Computed values

According to LDA on r2SCAN+rVV10 geometries, a vacancy of Pb paired with a vacancy of O at the 180° domain wall on (100) in tetragonal PbTiO3 (with a and b clamped to SrTiO3, charge 0, defect at (0, 0, 0) and (-0.5, -0.5, 0) of the non-polar parent's cell, one defect per 65 Å² of wall, wall moving held flat) (remark: not checked against measurements; may not be converged with the cell's length) has a barrier for the same area of wall without the defect of 0.360 eV.